Computed values

1. Ir3Sn2Pb (space group R32): r2SCAN meta-GGA length of lattice vector a 6.989 Å, c 16.98 Å, density ρ 14.17 g/cm3, nearest-neighbor distance averaged over all atoms 2.694 Å